We ran HSE06 on r2SCAN geometries on the 24 In atoms in low-density a-InGaZnO₄ (ρ = 5.53 g/cm³) (defect-free, melt-quenched sample 5) (remark: such values missed their lab check, which had only other elements; a learned potential made the glass) and found that its mean absolute C_Q(¹¹⁵In) (all sites) is 213 MHz, its mean absolute ¹¹⁵In quadrupolar coupling constant C_Q over the 12 sites coordinated by 5 O atoms is 233 MHz and its mean absolute ¹¹⁵In quadrupolar coupling constant C_Q over the 11 sites coordinated by 6 O atoms is 184 MHz.